HSE06+D3(BJ) run on Lu2BrClI4 [Pm] finished: volume per atom = 33 Å³ per atom